Computed values

- Li8NpS6 in R-3: HSE06 theoretical minimum vertical gap between the valence and conduction bands 3.03 eV
- Na5TlS4 in P21/m: HSE06 theoretical minimum vertical gap between the valence and conduction bands 2.34 eV, theoretical Eg (with SOC) 2.34 eV, theoretical Eg^dir (with SOC) 2.34 eV
- Ba2Si5N8 in Pmn21: GW (G0W0@r²SCAN) theoretical minimum vertical gap between the valence and conduction bands 4.69 eV, Z(VBM) 0.79, quasi-particle pole strength at the conduction band bottom 0.84, theoretical Eg (with SOC) 4.69 eV, theoretical Eg^dir (with SOC) 4.69 eV; vs measured: optical gap = 3.98 eV (approximate), optical gap = 4.0 eV (approximate, reflection spectra)
- CsVS2 in C2/c: HSE06 theoretical minimum vertical gap between the valence and conduction bands 1.78 eV, theoretical Eg (with SOC) 1.59 eV
- Na2RhH2F8 in C2/m: HSE06 theoretical minimum vertical gap between the valence and conduction bands 2.49 eV
- Fr2LiPd3F12 in R-3m: HSE06 theoretical minimum vertical gap between the valence and conduction bands 2.29 eV
- CoO2 in C2/m: r²SCAN+U theoretical minimum vertical gap between the valence and conduction bands 1.19 eV
- SrFeN3 in Cmcm: HSE06 theoretical minimum vertical gap between the valence and conduction bands 1.64 eV